First-principles data

MACE-MPA-0 (machine-learned potential) run on Br2 Cl3 Cs5 [Cmmm], uniaxial ε_[010] = +2%, ε_⊥ = 0 finished: E(ε) − E(0) = 1.056 meV per atom, applied uniaxial stress (σ > 0 for tension) = 0.421 GPa
DFT-PBEsol run on B6 Mo2 Ta1 [P6/mmm], applied [11-20]–[1-100] shear of +1.5% (remark: doubtful) finished: E(ε) − E(0) = 1.236 meV per atom
MEAM (force field) run on B2 CoFe [Pm-3m], (001) biaxial strain, ε = +2% finished: E(ε) − E(0) = 4.602 meV per atom, mean in-plane stress σ_∥ (positive = tensile) = 3.253 GPa
DFT-PBEsol run on Si5Ge3 [P-43m], -0.75% uniaxial strain along [110] finished: E(ε) − E(0) = 0.557 meV per atom, applied uniaxial stress (σ > 0 for tension) = -1.115 GPa
DFT-PBE run on γ-copper(I) chloride, uniaxial ε_[110] = +4.5%, ε_⊥ = 0 finished: E(ε) − E(0) = 7.680 meV per atom, applied uniaxial stress (σ > 0 for tension) = 2.957 GPa
DFT-PBEsol run on cubic cesium lead chloride [Pm-3m], (111) biaxial strain, ε = -0.8% finished: E(ε) − E(0) = 0.378 meV per atom, mean in-plane stress σ_∥ (positive = tensile) = -0.180 GPa
PET-MAD-S 1.6+D3(BJ) (machine-learned potential) run on Tl2Ga2Se3Te [P3m1], +2.4% uniaxial strain along [11-20] finished: E(ε) − E(0) = 2.621 meV per atom, applied uniaxial stress (σ > 0 for tension) = 1.216 GPa
DFT-PBE run on In2 S1 Se1, atomically thin sheet, uniaxial strain of +1.2% parallel to the shortest primitive vector finished: E(ε) − E(0) = 0.534 meV per atom, 2D uniaxial stress σ (positive in tension) = 0.584 N/m
MACE-MPA-0 (machine-learned potential) run on Hf2 O10 Zr3 [I4/mmm], (001) biaxial strain, ε = -0.5% finished: E(ε) − E(0) = 1.054 meV per atom, mean in-plane stress σ_∥ (positive = tensile) = -3.025 GPa
PET-MAD-S 1.6 (machine-learned potential) run on GeSiO4 [C2], +0.75% uniaxial strain along [100] finished: E(ε) − E(0) = 0.175 meV per atom, applied uniaxial stress (σ > 0 for tension) = 0.505 GPa
DFT-PBEsol run on TiSnS4 [Pc], +1.2% biaxial strain in the (001) plane finished: E(ε) − E(0) = 1.228 meV per atom, mean in-plane stress σ_∥ (positive = tensile) = 1.073 GPa
DFT-PBEsol run on B2NP [P3m1], +1% uniaxial strain along [0001] finished: E(ε) − E(0) = 1.712 meV per atom, applied uniaxial stress (σ > 0 for tension) = 6.305 GPa
MACE-MPA-0 (machine-learned potential) run on Fe1 Ni3 [I4/mmm], under uniaxial strain of +0.75% in the [110] direction finished: E(ε) − E(0) = 0.519 meV per atom, applied uniaxial stress (σ > 0 for tension) = 1.956 GPa
DFT-PBEsol run on monoclinic tungsten trioxide [P2_1/c], (100) biaxial strain, ε = +2.4% (remark: doubtful) finished: E(ε) − E(0) = 4.940 meV per atom, mean in-plane stress σ_∥ (positive = tensile) = 3.586 GPa
DFT-PBEsol run on Br1 Cl2 Na3 [I4/mmm], (110) biaxial strain, ε = +3% finished: E(ε) − E(0) = 5.554 meV per atom, mean in-plane stress σ_∥ (positive = tensile) = 1.436 GPa
MACE-MPA-0 (machine-learned potential) run on Ge3 Si1 [Pmn2_1], uniaxial ε_[001] = +1.5%, ε_⊥ = 0 finished: E(ε) − E(0) = 2.172 meV per atom, applied uniaxial stress (σ > 0 for tension) = 2.012 GPa
DFT-PBE run on InAlPSb [Pmm2], -2% biaxial strain in the (001) plane finished: E(ε) − E(0) = 6.377 meV per atom, mean in-plane stress σ_∥ (positive = tensile) = -1.769 GPa
PET-MAD-S 1.6 (machine-learned potential) run on Ge1 Sn1 [R3m], (0001) biaxial strain, ε = +1% finished: E(ε) − E(0) = 1.728 meV per atom, mean in-plane stress σ_∥ (positive = tensile) = 0.918 GPa
revPBE+D3 run on In3PSb2 [Imm2], +1.5% uniaxial strain along [100] finished: E(ε) − E(0) = 1.354 meV per atom, applied uniaxial stress (σ > 0 for tension) = 0.888 GPa
TPSS run on Mo2 Si6 W1 [C222], uniaxial ε_[010] = +1.6%, ε_⊥ = 0 finished: E(ε) − E(0) = 4.502 meV per atom, applied uniaxial stress (σ > 0 for tension) = 6.696 GPa
PET-OMAD-S+D3(BJ) (machine-learned potential) run on Se5 Te3 W4 [Cm], (100) biaxial strain, ε = -0.8% finished: E(ε) − E(0) = 1.828 meV per atom, mean in-plane stress σ_∥ (positive = tensile) = -1.771 GPa
DFT-PBEsol run on MgZnGe2O6 [R3], +4.5% biaxial strain in the (0001) plane, other dimensions held finished: E(ε) − E(0) = 54.34 meV per atom, mean in-plane stress σ_∥ (positive = tensile) = 18.31 GPa
PET-MAD-S 1.6+D3(BJ) (machine-learned potential) run on ferroelectric LiNbO3 [R3c], +2.4% uniaxial strain along [0001] finished: E(ε) − E(0) = 3.673 meV per atom, applied uniaxial stress (σ > 0 for tension) = 4.725 GPa
PET-OMat-S (machine-learned potential) run on Mo3 Ru5 [Pmm2], under biaxial strain of +3% in the (001) plane, other dimensions fixed finished: E(ε) − E(0) = 46.82 meV per atom, mean in-plane stress σ_∥ (positive = tensile) = 16.19 GPa
rVV10 run on h-boron nitride, under uniaxial strain of -0.8% in the [1-100] direction finished: E(ε) − E(0) = 1.533 meV per atom, applied uniaxial stress (σ > 0 for tension) = -6.641 GPa
PET-OMat-S (machine-learned potential) run on Ni3 O4 [Fd-3m], (001) biaxial strain, ε = +3% finished: E(ε) − E(0) = 3.192 meV per atom, mean in-plane stress σ_∥ (positive = tensile) = 2.134 GPa
DFT-r2SCAN run on cubic diamond (carbon), under uniaxial strain of +3% in the [001] direction finished: E(ε) − E(0) = 16.59 meV per atom, applied uniaxial stress (σ > 0 for tension) = 31.72 GPa
PET-MAD-S 1.6 (machine-learned potential) run on Hf1 O4 Sn1 [Pmma], (100) biaxial strain, ε = -4.5% finished: E(ε) − E(0) = 62.39 meV per atom, mean in-plane stress σ_∥ (positive = tensile) = -11.48 GPa
SevenNet-l3i5 (machine-learned potential) run on C1 Ge3 Si2 Sn2 [Amm2], under uniaxial strain of +0.5% in the [010] direction (remark: doubtful: it relaxed to a cell whose proportions differ from the given one's by over 8%) finished: E(ε) − E(0) = 0.071 meV per atom, applied uniaxial stress (σ > 0 for tension) = 0.201 GPa
CHGNet 0.3.0+D3(BJ) (machine-learned potential) run on Sr2ZnMoO6 [Fm-3m], -1% uniaxial strain along [001] finished: E(ε) − E(0) = 0.481 meV per atom, applied uniaxial stress (σ > 0 for tension) = -1.263 GPa
PET-OMAD-S (machine-learned potential) run on Al2 In1 Sb3 [P3m1], uniaxial ε_[1-100] = +1.5%, ε_⊥ = 0 finished: E(ε) − E(0) = 1.828 meV per atom, applied uniaxial stress (σ > 0 for tension) = 1.228 GPa
PET-OMat-S (machine-learned potential) run on germanium nitride [P31c], (0001) biaxial strain, ε = +0.5% finished: E(ε) − E(0) = 0.678 meV per atom, mean in-plane stress σ_∥ (positive = tensile) = 1.682 GPa